DFT results

C32H28Cl2CuN4O2 (space group P-1); HSE06; maximum magnitude of the atomic-sphere moment μ(Cu) 0.67 μB